Simulation summary

Compound	Space group	Method	Mean electron effective mass [m_e]
tetragonal Zr₂OsPtSb₂	I4̄2d, #122	r²SCAN	1.30